First-principles data

Q: What does PBEsol give for NaCl-type yttrium monobismuthide?
A: The mean atomic volume is 30.3 A^3/atom.

Q: What does PBEsol give for Li$_6$O$_2$ClBr (P4/mmm) (under biaxial strain of -1% in the (001) plane)?
A: The m$_e$* is 0.43 m_e.